First-principles data

rhombohedral Ca$_{3}$LaNi$_{8}$ in R3m, neutral Ca vacancy defect (next to 4 Ca and 12 Ni), 36-atom cell, from the pure elements by optPBE-vdW (remark: doubtful: it includes the strain energy of another functional's geometry) => formation energy 0.7 eV
tetragonal Co$_{4}$PdSe$_{8}$ in I-4m2, neutral Se vacancy defect (4-fold site), 26-atom cell, from the pure elements by DFT-LDA (remark: doubtful: it includes the strain energy of another functional's geometry) => formation energy 2.8 eV
hexagonal Ba$_{3}$AlN$_{3}$ in P6$_{3}$/m, neutral Ba vacancy defect, 42-atom cell, from the pure elements by GGA-PBEsol => formation energy 4.6 eV
tetragonal Mg$_{4}$La$_{5}$Al in P4/mmm, neutral Al antisite on the Mg site (14-fold site), 40-atom cell, from the pure elements by OFR2 (remark: doubtful: it includes the strain energy of another functional's geometry) => formation energy -0.5 eV
filled β-Mn-type Mo$_{3}$Ni$_{2}$N, neutral Mo vacancy defect, 24-atom cell, from the pure elements by GGA-PBEsol => formation energy 2.7 eV
monoclinic NaLi$_{2}$LaBi$_{2}$ in C2/m, neutral Bi vacancy defect, 24-atom cell, from the pure elements by SCAN+rVV10 (remark: doubtful: it includes the strain energy of another functional's geometry) => formation energy 3.5 eV
tetragonal Sr$_{2}$AgCu$_{3}$P$_{4}$ in P-4m2, neutral Ag self-interstitial, 30-atom cell, from the pure elements by HSE (remark: doubtful: it includes the strain energy of another functional's geometry) => formation energy 2.0 eV
Bi2Sb2SeTe5 in C2/m, neutral Sb-on-Te antisite (next to 3 Bi), 40-atom cell, from the pure elements by PBEsol+D3(BJ) (remark: doubtful: it includes the strain energy of another functional's geometry) => formation energy 1.0 eV
ScGa5Al2N8 in Cm, neutral N vacancy (site 4 of 8), 32-atom cell, from the pure elements by PET-OMat-S (machine-learned potential) => formation energy 3.6 eV
Fe2UB6 in No. 71, neutral Fe-site vacancy (VFe), 27-atom supercell, referenced to the pure elements by DFT-LDA (remark: doubtful: it includes the strain energy of another functional's geometry) => formation energy 2.7 eV
cubic YAuAgAl in F-43m, neutral Y antisite on the Au site, 32-atom cell, from the pure elements by r²SCAN => formation energy 2.1 eV
rhombohedral YSiO in R-3m, neutral Si vacancy defect, 24-atom cell, from the pure elements by r²SCAN (remark: doubtful) => formation energy 2.1 eV
CaTi2O4-type ferrous chromite, neutral interstitial H, 42-atom cell, from the pure elements by GGA-PBEsol => formation energy 1.0 eV
orthorhombic InGa$_{4}$AlP$_{6}$ in Pmm2, neutral Al antisite on the Ga site (site 4 of 4), 24-atom cell, from the pure elements by HSE (remark: doubtful: it includes the strain energy of another functional's geometry) => formation energy -0.4 eV
Cd2GeSe4 in I-4, neutral Cd interstitial, 35-atom cell, from the pure elements by HSE (remark: doubtful: it includes the strain energy of another functional's geometry) => formation energy 1.8 eV
Ga3PAs2 in Pm, neutral As vacancy (site 3 of 4), 24-atom cell, from the pure elements by HSE (remark: doubtful: it includes the strain energy of another functional's geometry) => formation energy 3.5 eV
tetragonal BaMg$_{2}$PtSi in I4mm, neutral Si self-interstitial, 25-atom cell, from the pure elements by mBEEF (remark: doubtful: it includes the strain energy of another functional's geometry) => formation energy 0.9 eV
tetragonal Hg$_{2}$SSe in I-42d, neutral S vacancy defect, 32-atom cell, from the pure elements by DFT-LDA (remark: doubtful: it includes the strain energy of another functional's geometry) => formation energy 2.7 eV
Ba2Au3Zn4Al in P-4m2, neutral Al vacancy, 40-atom cell, from the pure elements by MS-PBEl (remark: doubtful: it includes the strain energy of another functional's geometry) => formation energy 0.8 eV
rhombohedral AgSn$_{2}$TeSe$_{3}$ in R-3m, neutral interstitial Ar, 28-atom cell, from the pure elements by PET-OMat-S (machine-learned potential) => formation energy 1.0 eV
hexagonal TiW$_{2}$NbSe$_{8}$ in P-6m2, neutral Ti antisite on the W site, 36-atom cell, from the pure elements by HSE (remark: doubtful: it includes the strain energy of another functional's geometry) => formation energy -0.9 eV
LuPd2Si2 in I4/mmm, neutral Pd interstitial, 25-atom cell, from the pure elements by optB88-vdW (remark: doubtful: it includes the strain energy of another functional's geometry) => formation energy 1.7 eV
orthorhombic MgCdZn$_{2}$Se$_{4}$ in Pmm2, neutral Zn antisite on the Cd site, 32-atom cell, from the pure elements by r²SCAN => formation energy -0.1 eV
tetragonal YMo$_{2}$Si$_{2}$C in P4/mmm, neutral Y vacancy defect, 48-atom cell, from the pure elements by DFT-LDA (remark: doubtful: it includes the strain energy of another functional's geometry) => formation energy 5.1 eV
hexagonal LiBaP in P6$_{3}$/mmc, neutral interstitial F, 24-atom cell, from the pure elements by PBEsol+D3(BJ) (remark: doubtful: it includes the strain energy of another functional's geometry) => formation energy -3.8 eV
monoclinic RbNaPtAs$_{2}$ in C2/c, neutral Na vacancy defect, 30-atom cell, from the pure elements by r²SCAN => formation energy 1.4 eV
monoclinic FePd$_{2}$Ni in P2/m, neutral Ni antisite on the Pd site (next to 4 Fe, 2 Ni and 6 Pd), 32-atom cell, from the pure elements by DFT-LDA (remark: doubtful: it includes the strain energy of another functional's geometry) => formation energy 0.3 eV
Ga3BN2As2 in Cm, neutral As vacancy (next to 2 B and 2 Ga), 32-atom cell, from the pure elements by PET-OMat-S (machine-learned potential) => formation energy 2.0 eV
tetragonal CaRhAsF in P4/nmm, neutral F vacancy defect, 32-atom cell, from the pure elements by SevenNet-l3i5 (machine-learned potential) => formation energy 4.5 eV
trigonal In$_{8}$P$_{4}$As$_{3}$Sb in P3m1, neutral In antisite on the P site (site 4 of 4), 48-atom cell, from the pure elements by r²SCAN (remark: doubtful) => formation energy 2.2 eV
orthorhombic Si$_{3}$C$_{2}$Ge in C222, neutral Si vacancy defect (next to 3 C and 1 Ge), 24-atom cell, from the pure elements by optB88-vdW (remark: doubtful: it includes the strain energy of another functional's geometry) => formation energy 0.6 eV
orthorhombic TiCoAl in Cmcm, neutral Ti vacancy defect, 36-atom cell, from the pure elements by SevenNet-0 (machine-learned potential) => formation energy 2.5 eV